Pollmann-Büttner model on r2SCAN+rVV10, with the ions' screening gives Ba2CdSe3 in Pnma a direct exciton binding energy including phonon screening of 0.0335 eV and a direct exciton radius aX (lattice polarisation included) of 18.5 Å.
Pollmann-Büttner model on r2SCAN+rVV10, with the ions' screening gives Na2GeSe3 in P2_1/c a direct exciton binding energy including phonon screening of 0.0715 eV and a direct exciton radius aX (lattice polarisation included) of 12.6 Å.